Computed values

Task: estimate the r2SCAN + spin-orbit coupling result for RbNa2VO4 (I-42m, #121).
Answer: r2SCAN gap with SOC 4.25 eV

Task: estimate the r2SCAN+rVV10 result for FrAuThTe3 (Cmcm).
Answer: distance to the convex hull 0.0 meV per atom, crystal density 7.72 g/cm^3 and SOC-corrected formation energy -1.158 eV per atom

Task: estimate the r²SCAN result for Co2CrAl (Fm-3m).
Answer: calculated bandgap energy 0.00 eV
Experimentally, it has a band gap of 0 eV (L2_1, metallic, no gap).

Q: What does r²SCAN give for Mg2MnAl3S8 (R-3m)?
A: The plasma frequency is 1.14 eV, the rms Fermi velocity ⟨v_F²⟩^(1/2) is 2.67 ×10⁵ m/s, the ρ·λ is 108 ×10⁻¹⁶ Ω m², the ω_p,min is 0.93 eV, the ω_p,max is 1.48 eV and the best-axis ρλ is 68.1 ×10⁻¹⁶ Ω m².

Q: What does r²SCAN give for Ti2Pd2Au3 (C2/m, #12)?
A: The V_zz at the Ti nucleus is 0.45 ×10²¹ V/m², the electric field gradient asymmetry η at the titanium nucleus is 0.92, the magnitude of C_Q(Ti) is 2.71 MHz, the highest pure quadrupole resonance frequency of titanium is 0.529 MHz, the V_zz at the Pd nucleus is -1.97 ×10²¹ V/m² and the electric field gradient asymmetry η at the palladium nucleus is 0.36.

Task: estimate the r2SCAN+rVV10 result for C16H18BrNO2 (P2_1, #4).
Answer: distance to the convex hull 166 meV per atom, cohesion energy 4.85 eV per atom and crystal density 1.57 g/cm^3

Q: What does r²SCAN give for Y8AgGe5 (I-4, #82)?
A: The shear modulus G is 31.8 GPa, the elastic modulus is 82.7 GPa, the negative ratio of transverse to axial strain is 0.30, the crystal density is 5.63 g/cm^3, the hydrostatic bulk modulus is 69.5 GPa and the Ranganathan–Ostoja-Starzewski anisotropy index is 1.3.

Q: What does r2SCAN+rVV10 give for Rb2CePaTe4 (P2/m, #10)?
A: The plasma frequency is 0.66 eV, the rms Fermi velocity ⟨v_F²⟩^(1/2) is 1.79 ×10⁵ m/s, the ρ·λ is 219 ×10⁻¹⁶ Ω m², the ω_p,min is 0.52 eV, the ω_p,max is 0.79 eV and the best-axis ρλ is 158 ×10⁻¹⁶ Ω m².